LaScSn in I4/mmm, tetragonal by GGA-PBE => E_f -0.6 eV/atom
KSbO2S in P4mm, tetragonal by LAK (remark: doubtful: it includes the strain energy of another functional's geometry) => E_f -1.3 eV/atom
Cd2Sn2STe3 in Pmmm by PET-MAD-S 1.6 (machine-learned potential) => E_f -0.4 eV/atom
SnGeSi in Imm2 by PET-OMat-S (machine-learned potential) => E_f 0.1 eV/atom
ordered Si0.5Ge0.5O2 in Cmmm, orthorhombic by GGA-PBE (remark: doubtful: it includes the strain energy of another functional's geometry) => E_f -2.0 eV/atom
Co5Pt2Cu in P3m1 by LDA => E_f 0.1 eV/atom
Ba2TiRuO6 in P4/mmm, tetragonal by LDA => E_f -2.9 eV/atom
Zr3Cu4Pb2 in P-62m by GGA-PBEsol => E_f -0.1 eV/atom
CsCl-type CoSi in Pm-3m by GGA-PBE (remark: doubtful) => E_f -0.4 eV/atom [lab value: CoSi (FeSi type, P213): formation enthalpy = -24 kcal/mol]
Hf2TaC3 in I4/mmm, tetragonal by r²SCAN (remark: doubtful: it includes the strain energy of another functional's geometry) => E_f -1.1 eV/atom
L12 NbIr3 by GGA-PBEsol => E_f -0.6 eV/atom
Ta2O5 (tantalum pentoxide) in Cmmm, orthorhombic by LDA (remark: doubtful: it includes the strain energy of another functional's geometry) => E_f -3.2 eV/atom [lab value: Ta2O5 (β): formation enthalpy = -489 kcal/mol (powder, 298.15 K, combustion bomb calorimetry)]